DFT results

## the aqueous cleavage of the Si-O bond of SiF3-OSi(OH)F2 (a cluster model of SiO2) by H3PO4, 3 further explicit waters, etchant at 1 mol/L, associative path
ωB97M-V/SMD//B3LYP-D4 results
remark: this method missed its lab check
Gibbs free energy of the second intermediate (adduct) relative to the separated reactants at 25 °C: 3.0 kJ/mol
Gibbs free energy of the product complex relative to the separated reactants at 25 °C: 16.0 kJ/mol

## α-cristobalite SiO2(101) with 4.9 single silanols per nm², band of the Si-O stretch of OH bonded to Si (mixed with the bend of OH bonded to Si; motion of the slab's own bonds; 6 modes per cell) at the reacting site before the step O-H* + HfCp2Me2 → O-Hf(C5H5)2Me* + CH4, 1.6 nm² cell
rev-vdW-DF2 results
average length of the stretching bonds: 1.644 Å

## monoclinic ZrO2 (P21/c), Ge on Zr's site next to interstitial O, charge +1, spin 1/2, about C1 symmetry, nucleus: Zr with 8 O at 2.05 to 2.84 Å, 2.84 Å from the atom with the most spin
HSE06 results
remark: the isotropic part lacks core polarization
Zr-91 spin-dipolar hyperfine constant A_dip (A∥ = A_iso + 2A_dip): 0.19 MHz

## gaseous Ti(SiMe3)(OMe)3, name: trimethoxo(trimethylsilyl)titanium
ωB97M-V without VV10//ωB97X-D3(BJ) results
molecular dipole moment: 1.01 D

## Cl on O's site in amorphous In-Ga oxide (In:Ga = 1:5), at an O site originally bonded to Ga at 1.83 Å, Ga at 1.95 Å, Ga at 1.95 Å
DD-PBE0 results
remark: a learned potential made the glass; not checked against measurements; one site in one model; includes a lasting rearrangement of the glass
Fermi level, counted upwards from the conduction band minimum, at which the ion takes two electrons and parts into a neutral O vacancy and a distant ion (charge +1): 0.60 eV

## clean Si(100)-p(2×2) with buckled dimers, one impact of a neutral 25 eV Ar atom, incident 30° off normal, on a line 0.69 Å from Si at the top and 1.27 Å from Si 1.4 Å below the top, slab at 0 K, depth measured down from the highest host atom, negative above it
r2SCAN molecular dynamics results
remark: one trajectory, not a mean
projectile dNN (t = 51.6 fs): 2.80 Å
projectile dNN (t = 80.2 fs): 2.63 Å
projectile dNN (t = 143.5 fs): 2.87 Å
projectile dNN (t = 212.5 fs): 3.91 Å
projectile dNN (t = 260.5 fs): 4.04 Å

## HfO2 (No. 29), Ta–H defect pair (Ta_{Hf}–H_{i}), charge -1, spin 1/2, about C1 symmetry, nucleus: Ta with 1 H at 1.82 Å and 7 O at 2.02 to 2.73 Å, part of the defect and with the most spin
HSE06 results
remark: transition-metal guests' couplings missed their lab check; the electron may be partly the host's own; the orbital term is left out, and may be large; the isotropic part lacks core polarization; in a test radical the isotropic part was over 25% off the all-electron value
anisotropic hf constant b(¹⁸¹Ta) (defined by A∥ = a + 2b): 53.3 MHz

## short-circuited MoN(0001)/Pca2_1-ZrO2(001)/MoN(0001) heterostructure with each electrode terminated by its Mo plane, thickness 8 cation planes, NiAs-structured MoN strained in plane to the ferroelectric, atomically sharp interfaces, monodomain, polarization with respect to the cubic fluorite phase
LDA on r2SCAN+rVV10 geometries results
remark: the same calculation in HSE06 missed its lab check; the electrode is strained by up to 7.6%
electron barrier Φe at the interface with negative bound polarization charge: 0.84 eV
n-type Schottky barrier with polarisation pointing towards the interface: 1.72 eV
φBp at the interface where P points from the electrode into the film: 2.97 eV
hole injection barrier at the electrode to which the polarization points: 2.09 eV

## SiH(NMe2)3 adsorbed on bare β-Si3N4(0001), molecularly adsorbed at 0.67 per nm²
r2SCAN+rVV10 results
remark: the surface is metastable, as it has a lower form; at best metastable, as a reacted form is lower in r2SCAN+rVV10
shortest bond from adsorbate Si to surface N: 2.22 Å
shortest bond from adsorbate N to surface Si: 1.88 Å
largest adsorption-induced change in Si-N bond length: 0.192 Å
largest adsorption-induced change in C-N bond length: 0.060 Å
largest adsorption-induced change in Si-H bond length: -0.020 Å

## oxygen-vacancy–fluorine complex near the interface of m-HfO2(001) grown on a-SiO2, 2.0 Å into the a-SiO2 from interface 1
TASK results
remark: one site in one model; a metastable level in HSE06; the passivant doesn't stay bonded at the defect; the same calculation in HSE06 missed its lab check
trap level Et(0/-1) above EV of monoclinic HfO2: 2.63 eV

## amorphous multicomponent oxide with In, Ga and Zn cations in a mole ratio of 2:1:3, O atom (neighbours Ga at 1.85 Å (which has 4 O), In at 2.03 Å (4 O), In at 2.18 Å (5 O); 2.21 Å from the defect) at an O vacancy (charge +2; the missing O was bonded to 3 In and 1 Ga; nearest metals In at 2.2 Å, In at 2.3 Å, In at 2.5 Å, Ga at 2.6 Å and Ga at 3.1 Å), spectrum broadened by 1 eV, photon energies calibrated using the experimental ZnO peak
r2SCAN with half a core hole results
remark: not checked against measurements; a learned potential made the glass
cross section at the 1st of 4 maxima in the O K-edge NEXAFS spectrum: 0.78 Mb
oxygen K-edge photoabsorption cross section at peak 2 of 4: 0.73 Mb
σ_peak (O K-edge XAS, peak 3 of 4): 1.11 Mb
O K-edge absorption cross section at the 4th of 4 peaks: 0.56 Mb

## amorphous multicomponent oxide with In, Ga and Zn cations in a mole ratio of 1:2:1, Ga atom (bonded to 4 O at 1.84 to 1.92 Å), defect-free quenched configuration #8
HSE06 on r2SCAN geometries results
remark: such values missed their lab check; a learned potential made the glass
nuclear quadrupole coupling constant C_Q of ⁷¹Ga: 17.2 MHz

## amorphous In-Zn oxide (In:Zn = 1:2), Zn atom (bonded to 5 O; to 4 O without the defect; 2.14 Å from the defect) at an O vacancy (charge +2; the missing O was bonded to 2 In and 2 Zn; nearest metals Zn at 2.1 Å, Zn at 2.3 Å, In at 2.4 Å, In at 2.4 Å and Zn at 2.8 Å)
r2SCAN results
remark: such values missed their lab check; a learned potential made the glass; includes a lasting rearrangement of the glass
⁶⁷Zn NMR quadrupolar coupling parameter C_Q: 20.7 MHz
quadrupole asymmetry parameter η: 0.13

## hydroxylated bixbyite Y2O3(111) with 3.1 bridging OH/nm², reaction O-H* + Ti(NMe2)4 → O-Ti(NMe2)3* + HNMe2 (first ligand exchange), in-plane supercell area 1.94 nm²
transition-state theory on ωB97M-V//r2SCAN+rVV10 results
remark: r2SCAN+rVV10 missed its lab check on barriers; a higher saddle may lie on the way; other bonds change too
log10 of the surface reaction rate constant in s⁻¹, starting from the adsorbed state, at 100 °C: -3.7
log10 of the surface reaction rate constant in s⁻¹, starting from the adsorbed state, at 200 °C: -0.1
log10 of the surface reaction rate constant in s⁻¹, starting from the adsorbed state, at 300 °C: 2.2
log10 of the surface reaction rate constant in s⁻¹, starting from the adsorbed state, at 400 °C: 3.8

## SiH2I on Si-terminated tetragonal MoSi2(112) in the presence of preadsorbed chlorine (8.1 × 10¹⁴ atoms/cm²), slab cell with a surface area of 1.24 nm²
rev-vdW-DF2 results
remark: the surface itself rearranges; the layer rearranges into a lower form than its reference; the layer has a lower arrangement that the search missed; may include a further rebuilding of the surface
q_Bader(ads): 0.13 e
work-function difference between the surface with and without the adsorbate: -0.07 eV
maximum harmonic vibrational wavenumber of the adsorbate: 2227 1/cm

## bare Cu2O(111), ordered monolayer of the carboxylic acid C12H25NO2 (R-COOH → RCOO* + H*, R = 11-aminoundecyl, H* on a surface anion)
r2SCAN+rVV10 on rev-vdW-DF2 geometries results
remark: not checked against measurements; a non-stoichiometric surface may be more stable; a small difference, which magnifies errors; at one density or more, not every molecule is bonded to the surface; at one density or more, protons moved, so the layer isn't quite the equation's product; at one density or more, includes a rearrangement of the surface
incremental reaction energy per added molecule (3.23 → 4.84 nm⁻², negative if exothermic): -2.1 eV

## InGaZnO4 (R3m) with Lu on 6.25% of the In sites (7.7×10²⁰ cm⁻³), crystal with Ga and Zn in separate layers, periodic array of neutral dopants, at the undoped r2SCAN lattice, no spin-orbit coupling
r2SCAN results
remark: not checked against measurements
energy shift of the top of the valence band on doping, with the cores of the host atoms lined up: -0.005 eV
VBM spectral weight: 99 %
proportion of the VBM wavefunction residing on Lu: 0.1 %
ΔEC on doping (host-core aligned): 0.067 eV
conduction-band-edge spectral weight after doping: 99 %
percentage contribution of lutetium to the conduction band minimum (CBM): 0.7 %

## 4H-SiC (P63mc), F on C's site next to Ga on Si's site, 4H polytype, charge +1, spin 1/2, on the hexagonal site of Si and the quasi-cubic site of C, about C1 symmetry, nucleus: Si with 4 C at 1.88 to 1.89 Å, 2.91 Å from the atom with the most spin
HSE06 results
remark: this charge is never the stable one
∫(ρ↑ − ρ↓) dV over the atom's Voronoi cell: 0.022 electrons
l = 0 projected spin population in the atom's PAW sphere: 0.004 electrons
PAW-sphere p spin population of the atom: 0.004 electrons
d-projected spin magnetization within the atom's PAW sphere: 0.005 electrons

## C adatom over second-layer C, dangling bond backed by three Si, near the SiO2 interface on polar 4H-SiC, 0.5 Å into the amorphous SiO2 from interface 1, the Si face, (0001), of 4H-SiC against SiO2, total charge 0, reaction: among the atoms of C• + H2O, a step that breaks Si-C and O-H and forms C-H
HISS results
remark: one path at one site in one model; not checked against measurements
energy of the reaction-path end point relative to the neutral dangling bond and H2O at infinite separation: -3.39 eV

## V_N–F pair near the Al2O3/Al0.25Ga0.75N(0001) heterointerface, depth 4.0 Å in the Al0.25Ga0.75N, Ga-polar (0001) face against Al2O3, interface 1
TASK results
remark: one site in one model; shallow levels aren't counted
stable charge state q at EF = EV (Al0.25Ga0.75N): 2 e
stable charge state for the Fermi level at the Al0.25Ga0.75N conduction band minimum: 0.00 e

## Si2Cl6 adsorbate on Ni/Si-terminated NiSi(111) with a preadsorbed iPr-dad density of 0.6 nm⁻², 1.54 nm² cell, iPr-dad: 1,4-diisopropyl-1,4-diazabutadiene
rev-vdW-DF2 results
longest intra-adsorbate Cl-Si bond length: 2.06 Å
intra-adsorbate Si–Si bond length: 2.37 Å

## zinc blende GaAs (No. 216), Ta interstitial defect, charge +1, spin 1, about C3v symmetry, nucleus: Ga with 4 As at 2.39 to 2.61 Å and 1 Ta at 2.52 Å, 2.52 Å from the atom with the most spin
DD-PBE0 on HSE06 geometries results
remark: the isotropic part lacks core polarization
isotropic hyperfine parameter a(⁶⁹Ga): -103 MHz
Ga-69 dipolar hyperfine constant A_dip (A∥ = A_iso + 2A_dip): 0.16 MHz

## bare Au(100) following hydrogen adsorption, 23.8 × 10¹⁴ cm⁻² H added, 1.34 nm² slab cell
r2SCAN+rVV10 results
remark: a rebuilt layer, which a real surface needn't reach; from a provisional projection
pre-modification mean ICOHP of intact back bonds to Au for lifted surface Au coordinated by 4 added H: -0.83 eV
bond-averaged ICOHP of the back bonds to Au left intact by the modification (modified surface, outwardly displaced surface Au bound to 4 added H): -0.38 eV

## hydroxylated hexagonal La2O3(0001) surface at a coverage of 10.0 OH nm⁻², Cl atom (in Cl3Zr; bonded to Zr, and to La of the surface; accepting 2 H bonds from O; one of 2 alike) of the adsorbed product of the step O-H* + ZrCl4 → O-ZrCl3* + HCl, coverage = 0.83/nm2
r2SCAN on r2SCAN+rVV10 geometries results
remark: one of several forms of this termination; the surface is metastable, as it has a lower form; the product may have lower forms
Cl Bader charge (ground state): -0.74 e
max–min spread in initial-state Cl 2p3/2 chemical shifts among like atoms: 0.17 eV